compound; space group; case; functional; remark; smallest eigenvalue of the on-site force-constant matrix of Sr [eV/Å²]; on-site force constant of Sr along the intermediate principal axis [eV/Å²]; maximum principal value of the onsite force-constant tensor Φ_ii of the strontium atom [eV/Å²]
w-AlN; -; substitutional strontium impurity at the aluminum site, in the q = -1 charge state; DFT (PBEsol); -; 15.6; 16.9; 16.9
ZB GaAs; -; substitutional strontium impurity at the gallium site, defect charge -1, Sr relaxes away from the ideal site; hybrid DFT (HSE06); from a small supercell, whose images affect the defect strongly; 5.1; 5.1; 9.7
C; Fd-3m, #227; substitutional strontium impurity, defect charge -1, spin magnetic moment 1 μ_B; DFT (r2SCAN); its structure depends on the supercell's size; 23.7; 32.1; 44.3